Computed values

compound, symmetry, observed, method, remark, energy of formation [eV/atom]
tetragonal TiRu4Al3, I4/mmm, -, r²SCAN, -, -0.79
tetragonal NiAgIn4, P4/mmm, -, rev-vdW-DF2, doubtful: it includes the strain energy of another functional's geometry, -0.06
trigonal Li2BaCaAs2, P-3m1, -, r²SCAN, -, -1.21
trigonal GaAlSeS, P3m1, -, PBEsol+D3(BJ), -, -0.70
WRu3In2, P4/mmm, -, LAK, doubtful: it includes the strain energy of another functional's geometry, -0.03
KHF2, R-3m, "KHF2 (tetragonal, I4/mcm): formation enthalpy -920.1 kJ/mol, or -2.384 eV/atom (298 K)", LDA, doubtful: it includes the strain energy of another functional's geometry, -2.51
CaCu4Sn, F-43m, -, GGA-PBEsol, -, -0.23
rhombohedral Sc3In3ZrSe8, R-3m, -, optB88-vdW, doubtful: it includes the strain energy of another functional's geometry, -1.30
tetragonal Mg4ZnSn, P4/mmm, -, r²SCAN, -, -0.08
Y6Cu2AlIn3, I4mm, -, PET-MAD-S 1.6 (machine-learned potential), -, -0.47
monoclinic Ge2C3, C2/m, -, mBEEF, doubtful: it includes the strain energy of another functional's geometry, 0.95
CaMgC4, Cmmm, -, GGA-PBEsol, -, 0.30
orthorhombic InSbS3, Cmc21, -, rVV10, -, -0.49
monoclinic Pt10InSn, C2/m, -, optB88-vdW, doubtful: it includes the strain energy of another functional's geometry, -0.20
CdZn7S7Se, P3m1, -, optB88-vdW, doubtful: it includes the strain energy of another functional's geometry, -0.90
tetragonal ScRuZn2, I4/mmm, -, revTPSS, doubtful: it includes the strain energy of another functional's geometry, -0.39